At the LAK on r2SCAN geometries level, a Zn atom (neighbours O at 2.00, 2.00, 2.03 and 2.05 Å; H at 1.76 Å; nearest metal Zn at 2.99 Å; 1.76 Å from the defect) at interstitial H (charge 0; as H on metal; nearest metals Zn at 1.8 Å, Zn at 1.9 Å, Zn at 2.9 Å, Zn at 2.9 Å and Ga at 3.2 Å) in amorphous mixed oxide of indium, gallium and zinc in the atomic proportions 1:1:4 (remark: a learned potential made the glass; this form is never the stable one in HSE06) shows an atomic s spin population ρs in the PAW sphere of -0.011 electrons, a p spin population ρp inside the atom's PAW sphere of -0.004 electrons and a d spin density integrated over the atom's PAW sphere of 0.068 electrons.
According to HSE06 on r2SCAN geometries, an O atom (neighbours Ga at 1.82 Å (which has 3 O), Ga at 1.83 Å (4 O), In at 2.17 Å (6 O); 2.75 Å from the defect) at an O vacancy (charge +1; the missing O was bonded to 1 Ga and 3 Zn; nearest metals Ga at 1.6 Å, Zn at 2.0 Å, Zn at 2.7 Å, Zn at 2.8 Å and Ga at 3.6 Å) in amorphous InGaZnO4 (remark: a learned potential made the glass; this form is never the stable one in HSE06) has an atomic s spin population ρs in the PAW sphere of 0.004 electrons and a p spin population ρp inside the atom's PAW sphere of 0.053 electrons.
According to r²SCAN, an O atom (neighbours Ga at 1.83 Å (which has 4 O), Ga at 1.84 Å (4 O), Ga at 1.89 Å (3 O); 2.89 Å from the defect) at an O vacancy (charge +1; the missing O was bonded to 3 Ga; nearest metals Ga at 1.8 Å, Ga at 1.8 Å, Ga at 2.8 Å, Ga at 3.1 Å and Ga at 3.6 Å) in amorphous Ga2O3 (remark: a learned potential made the glass; this form is never the stable one in HSE06) has an atomic s spin population ρs in the PAW sphere of 0.009 electrons and a p spin population ρp inside the atom's PAW sphere of 0.045 electrons.
At the HSE06 on r2SCAN geometries level, a Ga atom (neighbours O at 1.91, 1.92, 1.94, 1.99, 2.11 and 2.26 Å; nearest metal Ga at 3.08 Å; 4.85 Å from the defect) at an O vacancy (charge +1; the missing O was bonded to 1 In, 2 Ga and 1 Zn; nearest metals Ga at 1.7 Å, Zn at 2.0 Å, Ga at 2.3 Å, In at 2.4 Å and Ga at 3.5 Å) in amorphous mixed oxide of indium, gallium and zinc in the atomic proportions 1:4:1 (remark: a learned potential made the glass; this form is never the stable one in HSE06) shows an atomic s spin population ρs in the PAW sphere of 0.002 electrons, a p spin population ρp inside the atom's PAW sphere of 0.001 electrons and a d spin density integrated over the atom's PAW sphere of 0.001 electrons.
At the HSE06 on r2SCAN geometries level, an O atom (neighbours Ga at 1.90 Å (which has 6 O), Ga at 1.93 Å (5 O), Ga at 2.10 Å (6 O), Zn at 2.13 Å (4 O); 2.58 Å from the defect) at interstitial H (charge 0; as H on metal; nearest metals Zn at 1.8 Å, Zn at 2.3 Å, Ga at 2.5 Å, Ga at 2.9 Å and Ga at 3.1 Å) in amorphous oxide of Ga and Zn in the atomic ratio 5:1 (remark: a learned potential made the glass; this form is never the stable one in HSE06) shows an atomic s spin population ρs in the PAW sphere of 0.002 electrons and a p spin population ρp inside the atom's PAW sphere of 0.054 electrons.
According to LAK on r2SCAN geometries, an O atom (neighbours Ga at 1.94 Å (which has 4 O), Zn at 1.99 Å (4 O), Zn at 2.00 Å (4 O), Zn at 2.10 Å (4 O); 2.54 Å from the defect) at interstitial H (charge 0; as H on metal; nearest metals Ga at 1.8 Å, Zn at 2.6 Å, Zn at 2.7 Å, Ga at 2.7 Å and In at 3.1 Å) in amorphous mixed oxide of indium, gallium and zinc in the atomic proportions 5:1:6 (remark: a learned potential made the glass; this form is never the stable one in HSE06) has an atomic s spin population ρs in the PAW sphere of 0.004 electrons and a p spin population ρp inside the atom's PAW sphere of 0.060 electrons.
At the HSE06 on r2SCAN geometries level, an In atom (neighbours O at 2.05, 2.11, 2.14, 2.15 and 2.38 Å; nearest metal In at 3.25 Å; 5.52 Å from the defect) at an O vacancy (charge +1; the missing O was bonded to 4 In; nearest metals In at 2.2 Å, In at 2.2 Å, In at 2.3 Å, In at 2.3 Å and Ga at 3.8 Å) in amorphous mixed oxide of indium, gallium and zinc in the atomic proportions 3:1:1 (remark: a learned potential made the glass; it may ionize in a larger cell; this form is never the stable one in HSE06) shows an atomic s spin population ρs in the PAW sphere of 0.003 electrons, a p spin population ρp inside the atom's PAW sphere of 0.002 electrons and a d spin density integrated over the atom's PAW sphere of 0.000 electrons.
At the LAK on r2SCAN geometries level, an O atom (neighbours Zn at 1.97 Å (which has 4 O), Zn at 2.06 Å (4 O), In at 2.16 Å (6 O), In at 2.26 Å (6 O); 3.02 Å from the defect) at an O vacancy (charge +1; the missing O was bonded to 2 In and 2 Zn; nearest metals Zn at 1.7 Å, In at 2.3 Å, In at 2.8 Å, Zn at 3.1 Å and Ga at 3.1 Å) in amorphous mixed oxide of indium, gallium and zinc in the atomic proportions 1:1:2 (remark: a learned potential made the glass; it may ionize in a larger cell; this form is never the stable one in HSE06) shows an atomic s spin population ρs in the PAW sphere of 0.008 electrons and a p spin population ρp inside the atom's PAW sphere of 0.047 electrons.
At the LAK on r2SCAN geometries level, a Ga atom (neighbours O at 1.78, 1.84 and 1.87 Å; nearest metal Zn at 2.71 Å; 1.93 Å from the defect) with the most spin in its sphere at an O vacancy holding two H (charge +1; as H2; the missing O was bonded to 2 Ga and 2 Zn; nearest metals Ga at 1.9 Å, Zn at 2.4 Å, Zn at 3.0 Å, Zn at 3.0 Å and Ga at 3.1 Å) in amorphous oxide of Ga and Zn in the atomic ratio 1:1 (remark: a learned potential made the glass; this form is never the stable one in HSE06) shows an atomic s spin population ρs in the PAW sphere of 0.070 electrons, a p spin population ρp inside the atom's PAW sphere of 0.077 electrons and a d spin density integrated over the atom's PAW sphere of 0.013 electrons.
At the r²SCAN level, a Zn atom (neighbours O at 1.93, 2.07 and 2.17 Å; H at 1.59 Å; nearest metal Ga at 2.72 Å; 1.59 Å from the defect) at an O vacancy holding one H (charge 0; as H on metal; the missing O was bonded to 1 Ga and 2 Zn; nearest metals Ga at 1.7 Å, Zn at 1.8 Å, Zn at 2.2 Å, Zn at 2.6 Å and Ga at 3.2 Å) in amorphous mixed oxide of indium, gallium and zinc in the atomic proportions 1:3:6 (remark: a learned potential made the glass; this form is never the stable one in HSE06) shows an atomic s spin population ρs in the PAW sphere of -0.006 electrons, a p spin population ρp inside the atom's PAW sphere of 0.017 electrons and a d spin density integrated over the atom's PAW sphere of 0.030 electrons.
According to LAK on r2SCAN geometries, an O atom (neighbours Ga at 1.83 Å (which has 4 O), Ga at 1.87 Å (3 O), Zn at 2.07 Å (5 O); 3.2 Å from the defect) at an O vacancy (charge +1; the missing O was bonded to 2 Ga and 2 Zn; nearest metals Zn at 1.7 Å, Ga at 1.8 Å, Ga at 2.2 Å, Zn at 2.9 Å and Ga at 3.6 Å) in amorphous oxide of Ga and Zn in the atomic ratio 1:2 (remark: a learned potential made the glass; this form is never the stable one in HSE06) has an atomic s spin population ρs in the PAW sphere of 0.005 electrons and a p spin population ρp inside the atom's PAW sphere of 0.065 electrons.
At the HSE06 on r2SCAN geometries level, an In atom (neighbours O at 2.06, 2.09, 2.16 and 2.24 Å; H at 2.25 Å; nearest metal Zn at 3.06 Å; 2.02 Å from the defect) at an O vacancy holding one H (charge 0; as H on metal; the missing O was bonded to 2 In and 1 Ga; nearest metals In at 1.7 Å, In at 2.0 Å, Ga at 2.2 Å, Zn at 3.4 Å and Zn at 3.5 Å) in amorphous In-Ga-Zn oxide (In:Ga:Zn = 1:3:2) (remark: a learned potential made the glass; this form is never the stable one in HSE06) shows an atomic s spin population ρs in the PAW sphere of 0.020 electrons, a p spin population ρp inside the atom's PAW sphere of 0.021 electrons and a d spin density integrated over the atom's PAW sphere of 0.007 electrons.
According to r²SCAN, an O atom (neighbours Ga at 1.86 Å (which has 4 O), Ga at 1.88 Å (5 O), In at 2.14 Å (5 O); 2.71 Å from the defect) at an O vacancy (charge +1; the missing O was bonded to 2 In and 1 Ga; nearest metals Ga at 1.7 Å, In at 2.0 Å, In at 2.3 Å, Ga at 3.4 Å and Ga at 3.4 Å) in amorphous oxide of In and Ga in the atomic ratio 1:2 (remark: a learned potential made the glass; this form is never the stable one in HSE06) has an atomic s spin population ρs in the PAW sphere of 0.006 electrons and a p spin population ρp inside the atom's PAW sphere of 0.038 electrons.
According to LAK on r2SCAN geometries, an In atom (neighbours O at 2.09, 2.11, 2.18, 2.21 and 2.23 Å; nearest metal Ga at 2.88 Å; 2.44 Å from the defect) at an O vacancy (charge +1; the missing O was bonded to 3 In and 1 Ga; nearest metals In at 2.4 Å, In at 2.4 Å, In at 2.6 Å, Ga at 2.9 Å and Zn at 3.1 Å) in amorphous mixed oxide of indium, gallium and zinc in the atomic proportions 1:2:1 (remark: a learned potential made the glass; it may ionize in a larger cell; this form is never the stable one in HSE06) has an atomic s spin population ρs in the PAW sphere of 0.018 electrons, a p spin population ρp inside the atom's PAW sphere of 0.005 electrons and a d spin density integrated over the atom's PAW sphere of 0.002 electrons.
According to HSE06 on r2SCAN geometries, an In atom (neighbours O at 2.04, 2.06, 2.13, 2.18 and 2.27 Å; nearest metal Ga at 3.01 Å; 5.11 Å from the defect) at an O vacancy (charge +1; the missing O was bonded to 2 In and 1 Ga; nearest metals In at 2.0 Å, Ga at 3.1 Å, In at 3.1 Å, Ga at 3.2 Å and Ga at 3.2 Å) in amorphous oxide of In and Ga in the atomic ratio 1:1 (remark: a learned potential made the glass; this form is never the stable one in HSE06) has an atomic s spin population ρs in the PAW sphere of 0.004 electrons, a p spin population ρp inside the atom's PAW sphere of 0.002 electrons and a d spin density integrated over the atom's PAW sphere of 0.001 electrons.
At the r²SCAN level, an In atom (neighbours O at 2.07, 2.11, 2.12, 2.17 and 2.17 Å; nearest metal Zn at 2.95 Å; 3.2 Å from the defect) at interstitial H (charge 0; as H on metal; nearest metals Zn at 1.9 Å, Zn at 2.2 Å, Zn at 2.7 Å, Zn at 2.7 Å and Zn at 2.9 Å) in amorphous oxide of In and Zn in the atomic ratio 1:3 (remark: a learned potential made the glass; this form is never the stable one in HSE06) shows an atomic s spin population ρs in the PAW sphere of -0.001 electrons, a p spin population ρp inside the atom's PAW sphere of -0.001 electrons and a d spin density integrated over the atom's PAW sphere of 0.000 electrons.